First-principles data

harmonic transition-state theory on rev-vdW-DF2 run on loss of one H atom from adsorbed H2O to the Mo(321) surface, leaving OH* and H*, at a CH2CHCH2 precoverage of 2.7 per nm², 1.11 nm² cell (remark: this method missed its lab check on clean surfaces' barriers; any barrier to entering the layer is left out) finished: log₁₀ of the reaction probability per gas-surface collision at 300 °C, without blocking by the layer = -0.1
harmonic transition-state theory on RPBE//rev-vdW-DF2 run on RhF6(a) → RhF5(a) + F(a) on the Rh(111) surface with a preadsorbed boron density of 23.8 atoms/nm², 1.01 nm² cell (remark: the layer has a lower arrangement that the search missed; the surface itself rearranges; counts from the reactant's rearranged layer; may be too fast, as any rise to the separated fragments isn't counted) finished: log10 of the reactive sticking probability at 300 °C = 0.0
harmonic transition-state theory on rev-vdW-DF2 run on RhCl3* scission to RhCl2* + Cl* on Si-terminated RhSi (011) (MnP structure type, axis convention b < a < c) precovered by 15.2 H nm⁻², 1.58 nm² cell (remark: this method missed its lab check on clean surfaces' barriers; the saddle has no imaginary mode on a rigid slab; may be too fast, as any rise to the separated fragments isn't counted) finished: log₁₀ of the reaction probability per gas-surface collision at 300 °C, without blocking by the layer = 0.0
harmonic transition-state theory on optB88-vdW//rev-vdW-DF2 run on the reaction SiHCl3* → SiHCl2* + Cl* on Si-terminated tetragonal WSi2(112) precovered with 9.6 CO per nm², 1.24 nm² cell (remark: the same calculation in rev-vdW-DF2 missed its lab check on clean surfaces' barriers; the layer has a lower arrangement that the search missed; the surface itself rearranges; counts from the reactant's rearranged layer; the top may be too high, as its layer is in a higher form than the reactant's; the search may have missed a lower arrangement of the layer; may include a further rebuilding of the surface; the layer is metastable) finished: log₁₀ of the reaction probability per gas-surface collision at 300 °C, without blocking by the layer = -8.5
harmonic transition-state theory on rev-vdW-DF2 run on splitting of surface-bound MoO2Cl2 into adsorbed MoOCl2 and one oxygen adatom on the silicon-terminated (110) face of Mo3Si precovered with 7.4 chlorine atoms per square nanometer, 1.35 nm² cell (remark: this method missed its lab check on clean surfaces' barriers; the layer rearranges into a higher form than its reference, and a lower one may exist; any barrier to entering the layer is left out; may be too fast, as any rise to the separated fragments isn't counted) finished: log₁₀ of the reaction probability per gas-surface collision at 300 °C, without blocking by the layer = -1.2
harmonic transition-state theory on RPBE//rev-vdW-DF2 run on elementary step HCHO* → HCO* + H* on the Ru(0001) surface precovered by 3.1 Me-amd nm⁻², 1.59 nm² cell, Me-amd: N,N'-dimethylacetamidinate (remark: any barrier to entering the layer is left out) finished: log₁₀ of the reaction probability per gas-surface collision at 300 °C, without blocking by the layer = -4.5
harmonic transition-state theory on r2SCAN+rVV10//rev-vdW-DF2 run on the reaction Si2Cl6* → SiCl2SiCl3* + Cl* on Si-terminated TaSi2(10-12) precovered with 15.7 F per nm², 1.53 nm² cell (remark: the same calculation in rev-vdW-DF2 missed its lab check on clean surfaces' barriers; the layer has a lower arrangement that the search missed; the barrier may be far too high, as the path may not begin at the reactant's lowest pose; the surface itself rearranges; counts from the reactant's rearranged layer; the top may be too high, as its layer is in a higher form than the reactant's; the search may have missed a lower arrangement of the layer; may include a further rebuilding of the surface; no saddle was found on the path; may be too fast, as any rise to the separated fragments isn't counted) finished: log₁₀ of the reaction probability per gas-surface collision at 300 °C, without blocking by the layer = -21.9
harmonic transition-state theory on r2SCAN+rVV10//rev-vdW-DF2 run on elementary step CH3CHCH2* → CH2CHCH2* + H* on the Si-precovered (15.3 per nm²) Si-terminated IrSi(011) surface, axes b < a < c, 1.57 nm² cell (remark: the same calculation in rev-vdW-DF2 missed its lab check on clean surfaces' barriers; the barrier may be too high, as the path starts above the reactants' lowest state; the layer is metastable) finished: log10 of the reactive sticking probability at 300 °C = -1.8
harmonic transition-state theory on r2SCAN+rVV10//rev-vdW-DF2 run on SiH4(ads) → SiH3(ads) + H(ads) on iPr-amd-precovered (1.3 nm⁻²) Ni/Si-terminated NiSi(111), 1.54 nm² cell, iPr-amd: N,N'-diisopropylacetamidinate (remark: the same calculation in rev-vdW-DF2 missed its lab check on clean surfaces' barriers; any barrier to entering the layer is left out; no saddle was found on the path) finished: log₁₀ of the reaction probability per gas-surface collision at 300 °C, without blocking by the layer = 0.0
harmonic transition-state theory on r2SCAN+rVV10//rev-vdW-DF2 run on splitting of surface-bound AlH(CH3)2 into adsorbed Al(CH3)2 and one hydrogen adatom on the aluminum-terminated (110) face of Al3Ti precovered with 15.0 fluorine atoms per square nanometer, 1.4 nm² cell (remark: the same calculation in rev-vdW-DF2 missed its lab check on clean surfaces' barriers; the layer has a lower arrangement that the search missed; the saddle has no imaginary mode on a rigid slab; the surface itself rearranges; may include a further rebuilding of the surface; any barrier to entering the layer is left out) finished: log₁₀ of the reaction probability per gas-surface collision at 300 °C, without blocking by the layer = -0.1
harmonic transition-state theory on r2SCAN+rVV10//rev-vdW-DF2 run on AlI3* → AlI2* + I* on Al/Ni-terminated NiAl(110) with 8.5 preadsorbed CO per nm², 0.94 nm² cell (remark: the same calculation in rev-vdW-DF2 missed its lab check on clean surfaces' barriers; any barrier to entering the layer is left out; may be too fast, as any rise to the separated fragments isn't counted) finished: log₁₀ of the reaction probability per gas-surface collision at 300 °C, without blocking by the layer = -6.9
harmonic transition-state theory on r2SCAN+rVV10//rev-vdW-DF2 run on the reaction Al(CH3)2Cl* → Al(CH3)Cl* + CH3* on Al-terminated γ-TiAl(110) precovered with 8.8 CH3 per nm², 1.37 nm² cell (remark: the same calculation in rev-vdW-DF2 missed its lab check on clean surfaces' barriers; the layer has a lower arrangement that the search missed; the barrier may be too high, as the path starts above the reactants' lowest state; the saddle has no imaginary mode on a rigid slab; the surface itself rearranges; counts from the reactant's rearranged layer; the top may be too high, as its layer is in a higher form than the reactant's; the search may have missed a lower arrangement of the layer; may include a further rebuilding of the surface; the layer is metastable; any barrier to entering the layer is left out; DFT didn't follow the whole path; the slab's lower magnetic state isn't used; may be too fast, as any rise to the separated fragments isn't counted) finished: log₁₀ of the reaction probability per gas-surface collision at 300 °C, without blocking by the layer = -6.2
harmonic transition-state theory on rev-vdW-DF2 run on reaction Ir(MeCp)(chd)* → Ir(cyclo[CH2CHCHCHCHCH])(MeCp)* + H* on Ir(111) precovered with 5.6 CO per nm², 1.61 nm² cell, chd: 1,3-cyclohexadiene (remark: this method missed its lab check on clean surfaces' barriers; any barrier to entering the layer is left out; may be too fast, as any rise to the separated fragments isn't counted) finished: log₁₀ of the reaction probability per gas-surface collision at 300 °C, without blocking by the layer = 0.0
harmonic transition-state theory on r2SCAN+rVV10//rev-vdW-DF2 run on reaction Cu(dmap)2* → Cu(dmap)* + dmap* on Al-terminated θ-CuAl2(001) precovered with 21.9 Cu per nm², 1.83 nm² cell, dmap: 1-dimethylamino-2-propoxide (remark: the same calculation in rev-vdW-DF2 missed its lab check on clean surfaces' barriers; the layer has a lower arrangement that the search missed; the saddle has no imaginary mode on a rigid slab; the layer rearranges into a lower form than its reference; the layer is metastable; may be too fast, as any rise to the separated fragments isn't counted) finished: log10 of the reactive sticking probability at 300 °C = 0.0
harmonic transition-state theory on rev-vdW-DF2 run on SiH3N(CH3)2* dissociation to SiH2N(CH3)2* + H* over Si-precovered, Si-terminated tetragonal MoSi2(112) (16.9 adatoms/nm²), 1.24 nm² cell (remark: this method missed its lab check on clean surfaces' barriers; the layer has a lower arrangement that the search missed; the surface itself rearranges; the layer rearranges into a lower form than its reference; may be too fast, as any rise to the separated fragments isn't counted) finished: log10 of the reactive sticking probability at 300 °C = -4.1
harmonic transition-state theory on r2SCAN+rVV10//rev-vdW-DF2 run on reaction AlH3(N(CH3)3)* → AlH3* + N(CH3)3* on Al/Ir-terminated IrAl(110) precovered with 2.9 PF3 per nm², 1.02 nm² cell (remark: the same calculation in rev-vdW-DF2 missed its lab check on clean surfaces' barriers; only an estimate, as no saddle converged; may be too fast, as any rise to the separated fragments isn't counted) finished: log₁₀ of the reaction probability per gas-surface collision at 300 °C, without blocking by the layer = 0.0